{"formula": "beta-tin silicon", "sg": "I41/amd, No. 141", "case": "[110] axis strained uniaxially by +2.4%", "xc": "r2SCAN", "minimum optical phonon frequency ω_min at the Γ point (imaginary modes negative) [cm^-1]": 119.5}
{"formula": "NiSbTe4", "sg": "P2/m", "xc": "LDA", "minimum optical phonon frequency ω_min at the Γ point (imaginary modes negative) [cm^-1]": 69.24}
{"formula": "Mg2CaSb2", "sg": "P-3m1, No. 164", "case": "[1-100] axis strained uniaxially by +2.4%", "xc": "PBE", "minimum optical phonon frequency ω_min at the Γ point (imaginary modes negative) [cm^-1]": 73.10}
{"formula": "Al3GaO6", "sg": "Cm", "case": "-4.5% biaxial strain in the (010) plane, other dimensions held", "xc": "PBEsol", "minimum optical phonon frequency ω_min at the Γ point (imaginary modes negative) [cm^-1]": 158.8}
{"formula": "AlInAsSb", "sg": "Pmm2, No. 25", "case": "(100) biaxial strain, ε = +1.5%", "xc": "SevenNet-0+D3(BJ) (machine-learned potential)", "minimum optical phonon frequency ω_min at the Γ point (imaginary modes negative) [cm^-1]": 68.19}
{"formula": "Al3P2As", "sg": "P3m1, No. 156", "case": "[0001] axis strained uniaxially by -1.5%", "xc": "PBEsol", "minimum optical phonon frequency ω_min at the Γ point (imaginary modes negative) [cm^-1]": 72.83}
{"formula": "Ni3Al", "sg": "Fm-3m", "case": "on the lattice of Ni3Sn", "xc": "PET-OMat-S (machine-learned potential)", "minimum optical phonon frequency ω_min at the Γ point (imaginary modes negative) [cm^-1]": 120.4}
{"formula": "AlGaInAs3", "sg": "P3m1, No. 156", "xc": "SevenNet-0 (machine-learned potential)", "minimum optical phonon frequency ω_min at the Γ point (imaginary modes negative) [cm^-1]": 42.59}
{"formula": "FeMnB2", "sg": "Pmc21, No. 26", "xc": "MACE-MPA-0 (machine-learned potential)", "minimum optical phonon frequency ω_min at the Γ point (imaginary modes negative) [cm^-1]": 155.8}
{"formula": "Au2Na2TeSe", "sg": "P4mm, No. 99", "case": "at 0.5 gigapascals", "xc": "PET-MAD-S 1.6 (machine-learned potential)", "minimum optical phonon frequency ω_min at the Γ point (imaginary modes negative) [cm^-1]": -61.18}
{"formula": "VTaLi2O6", "sg": "R-3, No. 148", "xc": "PBE", "minimum optical phonon frequency ω_min at the Γ point (imaginary modes negative) [cm^-1]": -249.0}
{"formula": "Ir9Mo", "sg": "P-6m2, No. 187", "xc": "PET-OMat-S (machine-learned potential)", "minimum optical phonon frequency ω_min at the Γ point (imaginary modes negative) [cm^-1]": 31.13}
{"formula": "Nb5ZrCN5", "sg": "P3m1, No. 156", "xc": "PET-OMat-S (machine-learned potential)", "minimum optical phonon frequency ω_min at the Γ point (imaginary modes negative) [cm^-1]": 78.51}
{"formula": "ZrTiPb2O6", "sg": "P4/mmm, No. 123", "xc": "SevenNet-l3i5 (machine-learned potential)", "minimum optical phonon frequency ω_min at the Γ point (imaginary modes negative) [cm^-1]": -291.6}
{"formula": "Al2LuYO6", "sg": "I-42m, No. 121", "xc": "SevenNet-l3i5 (machine-learned potential)", "minimum optical phonon frequency ω_min at the Γ point (imaginary modes negative) [cm^-1]": -191.8}
{"formula": "V3Al3N8", "sg": "R-3m, No. 166", "xc": "PET-MAD-S 1.6+D3(BJ) (machine-learned potential)", "minimum optical phonon frequency ω_min at the Γ point (imaginary modes negative) [cm^-1]": -173.2}
{"formula": "Y2Ca2CP2", "sg": "P-6m2, No. 187", "xc": "PET-MAD-S 1.6 (machine-learned potential)", "minimum optical phonon frequency ω_min at the Γ point (imaginary modes negative) [cm^-1]": 68.72}
{"formula": "LiC", "sg": "Immm", "case": "+2% biaxial strain in the (001) plane", "xc": "PBE", "minimum optical phonon frequency ω_min at the Γ point (imaginary modes negative) [cm^-1]": 277.0}
{"formula": "platinum(IV) sulfide", "sg": "P-3m1, No. 164", "case": "(0001) biaxial strain, ε = -1%", "xc": "GFN1-xTB (tight binding)", "minimum optical phonon frequency ω_min at the Γ point (imaginary modes negative) [cm^-1]": -273.8}
{"formula": "AlGaAsSb", "sg": "R3m, No. 160", "case": "(10-10) biaxial strain, ε = +1%", "xc": "PET-MAD-S 1.6 (machine-learned potential)", "minimum optical phonon frequency ω_min at the Γ point (imaginary modes negative) [cm^-1]": 60.83}
{"formula": "vanadium dihydride", "sg": "Fm-3m, No. 225", "case": "fixed TiH2 cell", "xc": "MACE-MPA-0 (machine-learned potential)", "minimum optical phonon frequency ω_min at the Γ point (imaginary modes negative) [cm^-1]": 921.9}
{"formula": "ordered Mg0.5Cd0.5Te", "sg": "R3m, No. 160", "case": "fixed MgZnTe2 cell", "xc": "BLYP", "minimum optical phonon frequency ω_min at the Γ point (imaginary modes negative) [cm^-1]": 33.00}
{"formula": "tetragonal perovskite TiSnO3", "xc": "PBEsol", "minimum optical phonon frequency ω_min at the Γ point (imaginary modes negative) [cm^-1]": 72.11, "average ε∞": 7.085, "zero-frequency electronic refractive index (directional average)": 2.662, "birefringence (ne − no)": -0.026}
{"formula": "BiRbCs2F6", "sg": "Fm-3m, No. 225", "xc": "PET-MAD-S 1.6 (machine-learned potential)", "minimum optical phonon frequency ω_min at the Γ point (imaginary modes negative) [cm^-1]": -79.55}